Calculated properties

At the r2SCAN level, Fe1 Ni12 Sn3 (P4/mmm) shows a mass density of 9.54 g cm⁻³, an energy above the convex hull of competing phases of 17 meV atom⁻¹, a cohesive energy per atom of 4.51 eV atom⁻¹ and a Fermi-level density of states of 0.45 per eV per atom.

At the r2SCAN level, beta-SiB₃ shows a shear modulus of elasticity of 139 GPa and a modulus of elasticity of 325 GPa.

According to r2SCAN+rVV10, a neutral vacant Zn site in Mg1 Se2 Zn1 (P-4m2) has a ΔM_tot per vacancy of 2 Bohr magnetons.

According to r2SCAN, Fe3Al3Sn2 (P-1) has an average volume per atom of 15.6 Å^3/atom.